Simulation summary

Calculations on Zn$_8$NbHf$_3$ (P3m1) with DFT-r2SCAN yield a density of states at the Fermi energy including spin-orbit interaction of 0.47 per eV per atom and an atomization energy per atom with SOC of 3.28 eV atom⁻¹.
Calculations on IrCo$_2$Sc$_4$ (R$\bar{3}$m) with DFT-r2SCAN yield a density of states at the Fermi energy including spin-orbit interaction of 0.42 per eV per atom and an atomization energy per atom with SOC of 4.93 eV atom⁻¹.
Calculations on W$_2$Ta (P$\bar{3}$m1) with DFT-r2SCAN yield a density of states at the Fermi energy including spin-orbit interaction of 0.40 per eV per atom and an atomization energy per atom with SOC of 7.66 eV atom⁻¹.
Calculations on VAuBaTe$_3$ (P2$_1$/m) with r²SCAN+rVV10 yield a density of states at the Fermi energy including spin-orbit interaction of 0.38 per eV per atom.